Q: What does r2SCAN meta-GGA give for Cd2TaNbO7 [Imma]?
A: The formation energy is -2.43 eV/atom.

Q: What does HSE06 hybrid DFT give for AgCuZnSiS4 [P21/c]?
A: The formation energy is -0.64 eV/atom.